Calculated properties

When the (110) surface of Fe3Co2Pt (P4/mmm) (3.9 Å film) is calculated with SevenNet-0 (machine-learned potential), the specific surface energy is 1.8 J/m^2.
When the TaNbN (100) surface (P4/nmm, No. 129) (7.8 Å film) is calculated with DFT (LDA), the E$_{vac}$ − E$_F$ is 3.9 eV.